[r²SCAN] tetragonal RaCu9Al4 (I4/mcm, tetragonal): B0 = 101 GPa
[HSE06] NdRhO3 (Pnma) (remark: 4f levels left out): calculated band gap = 2.6 eV
[r²SCAN] cubic Ca8Pt (Fm-3m, cubic): average volume per atom = 40 Å^3/atom
[r²SCAN] hexagonal YNb3O6 (P-62m, hexagonal): magnetization M = 0.0 μB/atom
[r²SCAN] Tl2Al(BO3)3 (C2/c): ion-clamped dielectric constant (r²SCAN) = 4.05
[r2SCAN+U] trigonal Ba2Sr3V3O13 (P-3, trigonal): average volume per atom = 16 Å^3/atom
[HSE06] BaCuAl3N4 (P-1): calculated smallest direct band-gap energy Eg,dir = 3.15 eV, calculated band gap including spin-orbit coupling = 2.85 eV, volumetric mass density = 5.14 g/cm³, energy above the convex hull of competing phases = 172 meV/atom
[HSE06] GeSi3 (I-42d): enthalpy of formation = 0.0 eV per atom
[r²SCAN] cubic Pt3Ti2Ta2O12 (Pn-3, cubic), (100) surface plane: surface energy = 2.3 J m⁻²
[r2SCAN+rVV10] Sr2XeF8 (P4/mnc): average volume per atom = 17 Å^3/atom
[r²SCAN] cubic sodium bismuth sulfide (NaBiS2) (Fd-3m, cubic), neutral vacancy on the Bi sublattice (VBi), under bismuth-rich conditions: E_form = 3.8 eV
[r2SCAN+rVV10] monoclinic SrY2Al2Ge2Te3 (Cm, monoclinic): enthalpy of formation = -1.1 eV per atom